Computed values

We ran optB88-vdW//rev-vdW-DF2 on the reaction Ru(acac)2(CO)2* → Ru(CH3C(O)CHC(CH2)O)(acac)(CO)2* + H* on Ru(0001) (acac: acetylacetonate) (remark: this method puts whole depositions too far uphill) and found that its reaction energy (each species adsorbed separately) is -1.52 eV. When the dissociation of adsorbed (CH3)3CN into adsorbed CH3C(CH2)(CH3)N and H on Mo(111) is calculated with optB88-vdW//rev-vdW-DF2 (remark: not checked against measurements), the reaction energy (each species adsorbed separately) is -0.11 eV. We ran HSE06-D3(BJ)//r2SCAN+rVV10 on the etch step (*O)3Si(OH) + HF(g) + HF(g) → (*O)2SiF(OH) + *OH + HF(g) (HF breaking the Si-O back bond, with a second HF as the proton's relay) on SiO2 (amorphous, free surface OH: 1.4 nm⁻²) (Si site, reactant r(Si-O) = 1.62, 1.63, 1.65, 1.66 Å, rupture of the 1.66 Å bond, A_cell = 1.45 nm²) (remark: not checked against measurements; one patch of a glass that a learned potential made; one site of one small amorphous model; the surface is metastable, as it has a lower form) and found that its reaction energy (from the separated reactants to the separated products) is -2.01 eV, its reaction energy (from the separated reactants to the adsorbed products, before desorption) is -2.47 eV and its desorption energy of the gaseous product is 0.46 eV. We ran RPBE//rev-vdW-DF2 on the reaction Rh(EtCp)* → Rh(cyclo[C(CHCH3)CHCHCHCH])* + H* on Rh(211) (remark: this method puts whole depositions too far uphill) and found that its reaction energy (each species adsorbed separately) is -0.13 eV. We ran optB88-vdW//rev-vdW-DF2 on bond scission in SiCl2I2* yielding SiCl2I* + I* on hexagonal MoSi2(10-11) terminated by Si atoms (remark: not checked against measurements; the surface itself rearranges) and found that its reaction energy (each species adsorbed separately) is -1.28 eV. When the etch step (*Si)SnF3 + F2(g) → *SiF + SnF4(g) (F2 breaking the last Sn-Si back bond; once the site has reacted with 2 F2; Sn in place of the reacting Si atom) on silicon (100) surface in the 2×1 reconstruction with one fluorine atom at each end of every dimer (periodic slab with a lateral area of 1.18 nm²) is calculated with RPBE//r2SCAN+rVV10 (remark: not checked against measurements; may include the relief of strain in an etched pit), the reaction energy (from the separated reactants to the separated products) is -6.12 eV. We ran optB88-vdW//rev-vdW-DF2 on the reaction CHCHCHCHCHCH* → CHCHCHCHCHC* + H* on Al-terminated γ-TiAl(110) (remark: not checked against measurements) and found that its reaction energy (each species adsorbed separately) is -0.62 eV. When the reaction Ti(HN(CH3)2)(N(CH3)2)(NH)* → Ti(N(CH3)2)(NH)* + HN(CH3)2* on N/Ti-terminated TiN(100) is calculated with RPBE//rev-vdW-DF2 (remark: this method puts whole depositions too far uphill), the reaction energy (each species adsorbed separately) is 0.18 eV. When the reaction SiMe2(NMe2)2 → C6H17N2Si* + H* (by C-H scission; SiMe2(NMe2)2 = bis(dimethylamino)dimethylsilane) on bare C54-TiSi2(001) (1.57 nm² cell) is calculated with r2SCAN+rVV10 (remark: not checked against measurements; other bonds change too; the slab has a lower form), the reaction energy (from the separated reactants to the adsorbed products) is -0.77 eV. We ran r2SCAN+rVV10//rev-vdW-DF2 on the reaction (MeCp)* + O* → cyclo[C(CH2)CHCHCHCH]* + OH* on Ir(111) (remark: not checked against measurements) and found that its reaction energy (each species adsorbed separately) is -0.33 eV. We ran RPBE//rev-vdW-DF2 on the dissociation of adsorbed WF4 into adsorbed WF3 and F on W(110) (remark: this method puts whole depositions too far uphill) and found that its reaction energy (each species adsorbed separately) is -0.27 eV. We ran rev-vdW-DF2 on the reaction NH3* + O* → NH2* + OH* on Ni/Si-terminated NiSi(010) (axes b < a < c) (remark: not checked against measurements) and found that its reaction energy (each species adsorbed separately) is 0.18 eV. We ran rev-vdW-DF2//r2SCAN+rVV10 on the reaction Ge (adatom) + In (top layer) → Ge (top layer) + In (adatom) (an adatom's exchange into the top layer) on clean InN(11-20) (1.40 nm² cell) (remark: not checked against measurements) and found that its reaction energy is -1.33 eV. When the reaction TaF2* → TaF* + F* on Al-terminated Al3Ta(110) is calculated with r2SCAN+rVV10//rev-vdW-DF2 (remark: this method puts whole depositions too far uphill), the reaction energy (each species adsorbed separately) is 0.25 eV.